Computed values

r2SCAN + spin-orbit coupling gives NaLi5Sn4 (space group R3m) (r2SCAN structure) a ⟨v_F⟩ of 5.48 ×10⁵ m/s.